formula, functional, remark, "reaction energy relative to isolated adsorbed species, without coadsorbate interactions [eV]"
CH3CHCH2* dissociation to CH2CHCH2* + H* at the (0001) surface of ruthenium, RPBE//rev-vdW-DF2, not checked against measurements, -0.10